PBEsol run on Co2Cu3 (R-3m) finished: volume = 10.9 Å³ per atom
LAK run on Cu₂AuSn intermetallic (#225) finished: theoretical band gap = 0.00 eV
PBEsol run on KLaHfNbO6 (F-43m), at 1.5 GPa finished: lattice constant a = 8.073 Å, density = 6.886 g/cm³, mean distance to the nearest neighbour = 2.169 Å, shortest distance from Hf to its first shell of neighbours = 2.046 Å, longest distance from Hf to its first shell of neighbours = 2.046 Å, change in volume = -0.769 %
r²SCAN run on BaV₂O₅ (barium vanadium oxide) (#5) finished: magnetic moment = 0.00 μB per atom